## monoclinic ZrTi₃Ge₄Si₄ (space group C2, No. 5), -1% [001] uniaxial strain
r²SCAN results
volume: 15.5 Å³ per atom